Computed values

Within r2SCAN+rVV10, CuAu3Te2 in R-3m is found to have an ab-plane hole mass of 0.61 m_0 and a mh* along c of 1.1 m_0.
Within r2SCAN+rVV10, monoclinic Cs2 Sc2 Se6 U1 in C2/m is found to have a hole effective mass along a of 3.6 m_0 and a mh* (∥ b) of 5.2 m_0.
Within r2SCAN+rVV10, β-PbO in Pbcm is found to have a hole effective mass along a of 2.8 m_0, a mh* (∥ b) of 4.2 m_0 and a mh* along c of 6.0 m_0.
Within r2SCAN+rVV10, monoclinic C12H12Br2MnN4O2 in C2/c is found to have a hole effective mass along a of 4.3 m_0.